DFT results

| compound | space group | method | reflectivity for light of wavelength 450 nm [%] | reflectivity for light of wavelength 550 nm [%] | reflectivity for light of wavelength 633 nm [%] | reflectivity for light of wavelength 650 nm [%] |
|---|---|---|---|---|---|---|
| CoZnSb | F-43m | r²SCAN | 46 | 50 | 52 | 50 |
| tetragonal Nb$_{2}$VRu | P4/mmm, tetragonal | r²SCAN | 56 | 54 | 59 | 61 |